Computed values

* Cd2Zn2S3Se (Amm2), Hg substituting for Zn, 1 in 8: GW (G0W0 from r2SCAN) computed largest eigenvalue gap in the neighborhood of the Fermi level 1.741 eV, computed gap between the highest occupied and lowest unoccupied levels 1.741 eV
* KHSeO3 (P-1), Cl substituting for O (next to 1 H and 1 Se), 1 in 12: HSE06 hybrid DFT computed largest eigenvalue gap in the neighborhood of the Fermi level 2.444 eV, computed gap between the highest occupied and lowest unoccupied levels 2.444 eV, total magnetic moment per cell 1 Bohr magnetons, maximum spin magnetic moment on a single atom 0.257 Bohr magnetons
* MnKRb2F6 (I4/m, tetragonal): DFT (PBEsol) (remark: doubtful) computed largest eigenvalue gap in the neighborhood of the Fermi level 1.443 eV
* tin sesquiselenide (Sn2Se3) (Cc, monoclinic), neutral Vac_Se (site 2 of 3), 30-atom cell: HSE06 hybrid DFT computed largest eigenvalue gap in the neighborhood of the Fermi level 1.280 eV, computed gap between the highest occupied and lowest unoccupied levels 1.280 eV
* MgZn2S3 (P31m), Cl substituting for S (next to 4 Zn), 1 in 18: PBE0 computed largest eigenvalue gap in the neighborhood of the Fermi level 3.180 eV, total magnetic moment per cell 1 Bohr magnetons, maximum spin magnetic moment on a single atom 0.024 Bohr magnetons
* YAlGeO5 (Pbam), In substituting for Ge, 1 in 4: HSE06 hybrid DFT computed largest eigenvalue gap in the neighborhood of the Fermi level 4.687 eV, computed gap between the highest occupied and lowest unoccupied levels 0.000 eV, total magnetic moment per cell 1 Bohr magnetons, maximum spin magnetic moment on a single atom 0.218 Bohr magnetons
* TlScGeBr6 (P312, trigonal): HSE06 hybrid DFT computed largest eigenvalue gap in the neighborhood of the Fermi level 3.592 eV, computed gap between the highest occupied and lowest unoccupied levels 3.592 eV
* stannite Cu2ZnSiTe4 (I-42m), V substituting for Si, 1 in 4: HSE06 hybrid DFT (remark: doubtful: the moment doesn't fit the electron count, so bands are partly filled on this k-mesh) computed largest eigenvalue gap in the neighborhood of the Fermi level 0.959 eV, computed gap between the highest occupied and lowest unoccupied levels 0.000 eV, total magnetic moment per cell 1.497 Bohr magnetons, maximum spin magnetic moment on a single atom 2.074 Bohr magnetons; vs measured: undoped Cu2ZnSiTe4 (stannite, I-42m): band gap 1.47 eV (300 K, direct)